DFT results

compound & symmetry & theory & compression modulus [GPa] \\
\hline
monoclinic C4H8CuN2O6 & P2_1/c & r2SCAN+rVV10 & 20 \\
CaMgGe2O6 & C2/c & r²SCAN & 99 \\